Simulation summary

When intermetallic Sc2CuGa9 (P4/mmm) is calculated with r²SCAN, the V_zz(Sc) is 0.08 ×10²¹ V/m², the η of the EFG at Sc is 0.00, the abs(C_Q) for Sc is 0.407 MHz, the highest nuclear quadrupole resonance frequency of scandium is 0.087 MHz, the V_zz(Cu) is 0.44 ×10²¹ V/m² and the η of the EFG at Cu is 0.00. We ran r²SCAN on BiAsO4 (P21/c) and found that its V_zz(Bi) is -5.90 ×10²¹ V/m², its η of the EFG at Bi is 0.69, its abs(C_Q) for Bi is 60.2 MHz, its highest nuclear quadrupole resonance frequency of bismuth is 9.64 MHz, its V_zz(As) is -6.22 ×10²¹ V/m² and its η of the EFG at As is 0.98. We ran r²SCAN on the strontium rhodium tin arsenide Sr2Rh4Sn3As (P-4m2) and found that its V_zz(Sr) is -1.03 ×10²¹ V/m², its η of the EFG at Sr is 0.12, its abs(C_Q) for Sr is 7.63 MHz, its highest nuclear quadrupole resonance frequency of strontium is 1.27 MHz, its V_zz(As) is -8.93 ×10²¹ V/m² and its η of the EFG at As is 0.00. When Na (P63/mmc) is calculated with r²SCAN, the V_zz(Na) is 0.01 ×10²¹ V/m². We ran r²SCAN on Ca2Pd6BAs (Pmmn) and found that its V_zz(Ca) is 0.30 ×10²¹ V/m², its η of the EFG at Ca is 0.28, its abs(C_Q) for Ca is 0.297 MHz, its highest nuclear quadrupole resonance frequency of calcium is 0.063 MHz, its V_zz(B) is 0.28 ×10²¹ V/m² and its η of the EFG at B is 0.17. When intermetallic La7Pd2Ag2 (Imm2) is calculated with r²SCAN, the V_zz(Pd) is 10.6 ×10²¹ V/m², the η of the EFG at Pd is 0.25, the abs(C_Q) for Pd is 170 MHz and the highest nuclear quadrupole resonance frequency of palladium is 50.2 MHz. When the terbium tin oxide Tb2Sn2O7 (Fd-3m) is calculated with r²SCAN, the V_zz(Sn) is 9.32 ×10²¹ V/m² and the η of the EFG at Sn is 0.00. When NdSb (P4/mmm) is calculated with r2SCAN+rVV10, the V_zz(Sb) is 27.8 ×10²¹ V/m², the η of the EFG at Sb is 0.00, the abs(C_Q) for Sb is 365 MHz and the highest nuclear quadrupole resonance frequency of antimony is 109 MHz. We ran r²SCAN on intermetallic La2MgAg4Ga3 (P-4m2) and found that its V_zz(La) is 6.77 ×10²¹ V/m², its η of the EFG at La is 0.27, its abs(C_Q) for La is 33.7 MHz, its highest nuclear quadrupole resonance frequency of lanthanum is 7.17 MHz, its V_zz(Mg) is -0.10 ×10²¹ V/m² and its η of the EFG at Mg is 0.00. We ran r²SCAN on the titanium vanadium boride TiV2B2 (P4/mbm) and found that its V_zz(Ti) is 2.54 ×10²¹ V/m², its η of the EFG at Ti is 0.00, its abs(C_Q) for Ti is 15.1 MHz, its highest nuclear quadrupole resonance frequency of titanium is 3.25 MHz, its V_zz(V) is 0.82 ×10²¹ V/m² and its η of the EFG at V is 0.37. When intermetallic Ta6Nb3Zn (P21/m) is calculated with r²SCAN, the V_zz(Zn) is 0.68 ×10²¹ V/m², the η of the EFG at Zn is 0.09, the abs(C_Q) for Zn is 2.00 MHz and the highest nuclear quadrupole resonance frequency of zinc is 0.600 MHz. We ran r²SCAN on CaBi2B4O10 (P-1) and found that its V_zz(Ca) is -2.35 ×10²¹ V/m², its η of the EFG at Ca is 0.50, its abs(C_Q) for Ca is 2.32 MHz and its highest nuclear quadrupole resonance frequency of calcium is 0.484 MHz. We ran r²SCAN on intermetallic La5RuSn3 (P63/mcm) and found that its V_zz(Ru) is -0.88 ×10²¹ V/m², its η of the EFG at Ru is 0.00, its abs(C_Q) for Ru is 9.74 MHz, its highest nuclear quadrupole resonance frequency of ruthenium is 2.92 MHz, its V_zz(Sn) is 14.9 ×10²¹ V/m² and its η of the EFG at Sn is 0.64. When MgIn2 (Cmcm) is calculated with r²SCAN, the V_zz(Mg) is -0.55 ×10²¹ V/m², the η of the EFG at Mg is 0.15, the abs(C_Q) for Mg is 2.64 MHz, the highest nuclear quadrupole resonance frequency of magnesium is 0.789 MHz, the V_zz(In) is -3.78 ×10²¹ V/m² and the η of the EFG at In is 0.25. When RbK2CmV2O8 (P-3m1) is calculated with r²SCAN, the V_zz(Rb) is -2.96 ×10²¹ V/m², the η of the EFG at Rb is 0.00, the abs(C_Q) for Rb is 9.57 MHz, the highest nuclear quadrupole resonance frequency of rubidium is 4.78 MHz, the V_zz(K) is -0.85 ×10²¹ V/m² and the η of the EFG at K is 0.00. We ran r2SCAN+U on the lanthanum cobalt oxide La3CoO7 (Cmcm) and found that its V_zz(Co) is 12.4 ×10²¹ V/m², its η of the EFG at Co is 0.81, its abs(C_Q) for Co is 126 MHz and its highest nuclear quadrupole resonance frequency of cobalt is 25.1 MHz. We ran r2SCAN+rVV10 on the thallium lead cerium sulfide Tl2PbCeS4 (P2/m) and found that its V_zz(Pb) is 5.20 ×10²¹ V/m² and its η of the EFG at Pb is 0.11. We ran r²SCAN on NaCdSbS3 (C2/c) and found that its V_zz(Na) is 0.57 ×10²¹ V/m², its η of the EFG at Na is 0.34, its abs(C_Q) for Na is 1.43 MHz, its highest nuclear quadrupole resonance frequency of sodium is 0.727 MHz, its V_zz(Sb) is -25.1 ×10²¹ V/m² and its η of the EFG at Sb is 0.32. We ran r2SCAN+rVV10 on BaCeAgTe2Se (Cmcm) and found that its V_zz(Ag) is -1.66 ×10²¹ V/m², its η of the EFG at Ag is 0.10, its V_zz(Ba) is -1.32 ×10²¹ V/m², its η of the EFG at Ba is 0.73, its abs(C_Q) for Ba is 7.54 MHz and its highest nuclear quadrupole resonance frequency of barium is 4.09 MHz. We ran r2SCAN+rVV10 on Tl2HfBr4Cl2 (C2/m) and found that its V_zz(Br) is 9.39 ×10²¹ V/m², its η of the EFG at Br is 0.51, its abs(C_Q) for Br is 70.1 MHz, its highest nuclear quadrupole resonance frequency of bromine is 36.5 MHz, its V_zz(Cl) is 3.95 ×10²¹ V/m² and its η of the EFG at Cl is 0.04. When the potassium plutonium titanium sulfide K3Pu2TiS6 (C2/m) is calculated with r²SCAN, the V_zz(Ti) is 5.48 ×10²¹ V/m², the η of the EFG at Ti is 0.25, the abs(C_Q) for Ti is 32.7 MHz and the highest nuclear quadrupole resonance frequency of titanium is 6.96 MHz. When CuAlGeTe4 (I-4) is calculated with r2SCAN+rVV10, the V_zz(Cu) is 0.75 ×10²¹ V/m², the η of the EFG at Cu is 0.00, the abs(C_Q) for Cu is 4.01 MHz, the highest nuclear quadrupole resonance frequency of copper is 2.00 MHz, the V_zz(Al) is 0.24 ×10²¹ V/m² and the η of the EFG at Al is 0.00. We ran r2SCAN+rVV10 on the rubidium thallium tin bromide Rb2Tl2SnBr6 (C2/m) and found that its V_zz(Sn) is 0.40 ×10²¹ V/m² and its η of the EFG at Sn is 0.07. When PdH2S4O14 (P21/c) is calculated with r2SCAN+rVV10, the V_zz(H) is 2.58 ×10²¹ V/m², the η of the EFG at H is 0.16, the abs(C_Q) for H is 0.178 MHz and the highest nuclear quadrupole resonance frequency of hydrogen is 0.141 MHz.